PBEsol gives Cu_{Hg} (site 2 of 2) in trigonal ordered Mg0.25Hg0.5Zn0.25S (space group P3m1) (1/8 substitution) (remark: doubtful: the moment doesn't fit the electron count, so bands are partly filled on this k-mesh) a net spin moment of the cell of 0.556 μB and a largest spin moment on one atom of 0.148 μB.

r2SCAN gives Na substituting for Si in alpha-quartz SiO2 (space group P3221) (16.7% Na) (remark: doubtful: the cell's symmetry or starting geometry may have kept it from a lower structure) a net spin moment of the cell of 3 μB and a largest spin moment on one atom of 0.638 μB.

PBEsol predicts that neutral v_{B} in rhombohedral GaCrB2O6 (space group R-3) (40-atom simulation cell) has a net spin moment of the cell of 9.001 μB and a largest spin moment on one atom of 2.747 μB.

DD-RSH-CAM predicts that Ga_{Mo} in wolframite-type MoMgO4 (space group P2/c) (1/4 substitution) has a net spin moment of the cell of 3 μB and a largest spin moment on one atom of 0.864 μB.